Simulation summary

## Zn4 cluster adsorbed on clean MgO(100), no chemical reaction with the support
r2SCAN+rVV10 results
remark: this method missed its lab check
heaped or upright minus flat-lying energy difference: -0.42 eV

## a 4-atom Co cluster on hydroxylated monoclinic HfO2(-111), with 2.3 terminal OH and 2.3 bridging OH per nm², unreacted with the surface
r2SCAN+rVV10 results
remark: this method missed its lab check
heaped or upright minus flat-lying energy difference: 0.32 eV

## adsorbed W3 cluster on an α-cristobalite SiO2(101) slab with areal densities of 2.4 nm⁻² for OSi(CH3)3 and 2.4 nm⁻² for OH, no chemical reaction with the support
rev-vdW-DF2 results
remark: the same calculation in r2SCAN+rVV10 missed its lab check; may include a change of the surface itself; an atom lies within the surface; rests on an intact structure that is metastable against reacting with the surface; the flat form isn't level
heaped or upright minus flat-lying energy difference: -0.05 eV

## a 3-atom Zn cluster on TiN(111), with a full layer of O in the places of the next N, unreacted with the surface
PBEsol results
remark: the same calculation in r2SCAN+rVV10 missed its lab check; the heaped form may be barely stable, or a saddle; an idealized termination; the flat form isn't level
heaped or upright minus flat-lying energy difference: 0.90 eV

## Sb_2/1T-PtSe2 (monolayer), no chemical reaction with the support
r2SCAN+rVV10 results
remark: this method missed its lab check
heaped or upright minus flat-lying energy difference: 0.22 eV

## a 4-atom Pt cluster on monolayer MoSe2, unreacted with the surface
r2SCAN+rVV10 results
remark: this method missed its lab check
heaped or upright minus flat-lying energy difference: -1.45 eV

## Sn_3 on Si(111) terminated with 1 ML CH3, counted as one CH3 per top Si atom, no chemical reaction with the support
r2SCAN+rVV10 results
remark: this method missed its lab check; may include a change of the surface itself
heaped or upright minus flat-lying energy difference: 0.02 eV

## supported Mn_3 cluster on θ-TaN(0001) terminated by a complete NH layer at the next N positions, no chemical reaction with the support
PBEsol results
remark: the same calculation in r2SCAN+rVV10 missed its lab check; rests on an intact structure that is metastable against reacting with the surface; an idealized termination
heaped or upright minus flat-lying energy difference: 1.06 eV

## a 4-atom In cluster on bare RuO2(110), unreacted with the surface
RPBE results
remark: the same calculation in r2SCAN+rVV10 missed its lab check; the slab's magnetism may be an artefact
heaped or upright minus flat-lying energy difference: 0.37 eV

## Co_3/m-WO3(001) (clean surface), no chemical reaction with the support
PBEsol results
remark: the same calculation in r2SCAN+rVV10 missed its lab check; may include a change of the surface itself; an atom lies within the surface
heaped or upright minus flat-lying energy difference: 0.62 eV

## Al4 cluster adsorbed on clean RuAl(110), no chemical reaction with the support
PBEsol results
remark: the same calculation in r2SCAN+rVV10 missed its lab check; a larger cell may hold a lower, longer shape
heaped or upright minus flat-lying energy difference: 1.28 eV